{"compound": "CH₃CHCH₂ adsorbate on the mixed molybdenum/nitrogen termination of beta-Mo₂N(001)", "method": "rev-vdW-DF2", "ΔE_ZPE,ads [eV]": -0.06, "net Bader charge of the adsorbate [e]": -0.72, "adsorption-induced work function change at a coverage of one adsorbate per 1.08 nm² [eV]": -0.49, "highest harmonic vibrational frequency of the adsorbate [cm-1]": 3032}
{"compound": "SiH₃I adsorbed on the Si-terminated TaSi₂(10-12) surface", "method": "rev-vdW-DF2", "ΔE_ZPE,ads [eV]": 0.01, "net Bader charge of the adsorbate [e]": 0.04, "adsorption-induced work function change at a coverage of one adsorbate per 1.53 nm² [eV]": -0.54, "highest harmonic vibrational frequency of the adsorbate [cm-1]": 2192}
{"compound": "Al(CH₃CH(CH₂)CH₃)Cl₂ adspecies on the (110) surface of Al/Rh-terminated RhAl", "method": "rev-vdW-DF2", "ΔE_ZPE,ads [eV]": -0.02, "net Bader charge of the adsorbate [e]": -0.09, "adsorption-induced work function change at a coverage of one adsorbate per 1.01 nm² [eV]": -0.06, "highest harmonic vibrational frequency of the adsorbate [cm-1]": 2991}
{"compound": "N₂H₄* on W(110)", "method": "rev-vdW-DF2", "ΔE_ZPE,ads [eV]": 0.08, "net Bader charge of the adsorbate [e]": 0.05, "adsorption-induced work function change at a coverage of one adsorbate per 1.14 nm² [eV]": -1.16, "highest harmonic vibrational frequency of the adsorbate [cm-1]": 3334}
{"compound": "Si2H6 adsorbed on Mo(111)", "method": "rev-vdW-DF2", "remark": "some starts fell apart, so it may be short-lived", "ΔE_ZPE,ads [eV]": -0.06, "net Bader charge of the adsorbate [e]": -0.80, "adsorption-induced work function change at a coverage of one adsorbate per 1.2 nm² [eV]": 0.07, "highest harmonic vibrational frequency of the adsorbate [cm-1]": 2102}
{"compound": "SiCl₂I₂ adsorbed on C54-TiSi₂(111) with Si termination", "method": "rev-vdW-DF2", "ΔE_ZPE,ads [eV]": 0.01, "net Bader charge of the adsorbate [e]": -0.05, "adsorption-induced work function change at a coverage of one adsorbate per 1.36 nm² [eV]": -0.23, "highest harmonic vibrational frequency of the adsorbate [cm-1]": 561}
{"compound": "N(CH₃)₃ adsorbed on the Al-terminated Al₃Ti(110) surface", "method": "rev-vdW-DF2", "ΔE_ZPE,ads [eV]": 0.07, "net Bader charge of the adsorbate [e]": -0.11, "adsorption-induced work function change at a coverage of one adsorbate per 1.4 nm² [eV]": -0.81, "highest harmonic vibrational frequency of the adsorbate [cm-1]": 3025}
{"compound": "SiI3OH adsorbed on Mo/Si-terminated tetragonal MoSi2(110)", "method": "rev-vdW-DF2", "ΔE_ZPE,ads [eV]": 0, "net Bader charge of the adsorbate [e]": -0.60, "adsorption-induced work function change at a coverage of one adsorbate per 1.25 nm² [eV]": 0.11, "highest harmonic vibrational frequency of the adsorbate [cm-1]": 3689}
{"compound": "AlI adsorbed on Al-terminated γ-TiAl(110)", "method": "rev-vdW-DF2", "ΔE_ZPE,ads [eV]": 0.04, "net Bader charge of the adsorbate [e]": -0.35, "adsorption-induced work function change at a coverage of one adsorbate per 1.37 nm² [eV]": 0.26, "highest harmonic vibrational frequency of the adsorbate [cm-1]": 407}
{"compound": "HCHO* on Ir(211)", "method": "rev-vdW-DF2", "ΔE_ZPE,ads [eV]": 0.07, "net Bader charge of the adsorbate [e]": -0.40, "adsorption-induced work function change at a coverage of one adsorbate per 1.09 nm² [eV]": -0.12, "highest harmonic vibrational frequency of the adsorbate [cm-1]": 2953}
{"compound": "CH₃NNH* on Pt(111)", "method": "rev-vdW-DF2", "ΔE_ZPE,ads [eV]": 0.06, "net Bader charge of the adsorbate [e]": 0.05, "adsorption-induced work function change at a coverage of one adsorbate per 1.29 nm² [eV]": -1.27, "highest harmonic vibrational frequency of the adsorbate [cm-1]": 3273}
{"compound": "CH₃Cl adsorbed on Si-terminated IrSi(011) (axes b < a < c)", "method": "rev-vdW-DF2", "ΔE_ZPE,ads [eV]": 0.02, "net Bader charge of the adsorbate [e]": 0.04, "adsorption-induced work function change at a coverage of one adsorbate per 1.57 nm² [eV]": -0.44, "highest harmonic vibrational frequency of the adsorbate [cm-1]": 3091}
{"compound": "HN(CH₃)₂* on Co(0001)", "method": "rev-vdW-DF2", "ΔE_ZPE,ads [eV]": 0.06, "net Bader charge of the adsorbate [e]": 0.07, "adsorption-induced work function change at a coverage of one adsorbate per 0.85 nm² [eV]": -1.19, "highest harmonic vibrational frequency of the adsorbate [cm-1]": 3301}
{"compound": "Co/Si-terminated CoSi(100) with adsorbed SiH₄", "method": "rev-vdW-DF2", "ΔE_ZPE,ads [eV]": 0.02, "net Bader charge of the adsorbate [e]": -0.16, "adsorption-induced work function change at a coverage of one adsorbate per 1.17 nm² [eV]": -0.18, "highest harmonic vibrational frequency of the adsorbate [cm-1]": 2142}
{"compound": "HBr adsorbed on Si-terminated ZrSi2(021) (axes c < a < b)", "method": "rev-vdW-DF2", "remark": "some starts fell apart, so it may be short-lived", "ΔE_ZPE,ads [eV]": 0.03, "net Bader charge of the adsorbate [e]": -0.08, "adsorption-induced work function change at a coverage of one adsorbate per 0.92 nm² [eV]": -0.40, "highest harmonic vibrational frequency of the adsorbate [cm-1]": 2142}
{"compound": "AlCp adsorbed on Al-terminated Al3Ta(110)", "method": "rev-vdW-DF2", "ΔE_ZPE,ads [eV]": 0.01, "adsorption-induced work function change at a coverage of one adsorbate per 1.4 nm² [eV]": -0.31, "highest harmonic vibrational frequency of the adsorbate [cm-1]": 3128}